Computed values

compound & symmetry & system & method & average nearest-neighbor outward relaxation at the defect site [Å] & max. displacement of host atoms [Å] \\
\hline
rhombohedral Cu$_{2}$Cr$_{3}$SbSe$_{8}$ & R$\bar{3}$m & neutral Cu vacancy defect (Vac$_\text{Cu}$), 28-atom cell & DFT-r2SCAN & -0.010 & 0.113 \\
Sc3IrO6 & R-3 & neutral Ir vacancy (site 2 of 2), 40-atom cell & DFT-r2SCAN & 0.243 & 0.264 \\
monoclinic In$_{4}$Ga$_{2}$As$_{3}$Sb$_{3}$ & Pm & neutral antisite Ga on the Sb sublattice (Ga$_\text{Sb}$) (next to 4 In), 24-atom cell & DFT-PBEsol & -0.135 & 0.182 \\
orthorhombic ruthenium indium bismuth oxide (RuIn$_{2}$BiO$_{8}$) & Cmmm & neutral antisite Ru on the In sublattice (Ru$_\text{In}$), 24-atom cell & DFT-r2SCAN & -0.163 & 0.195 \\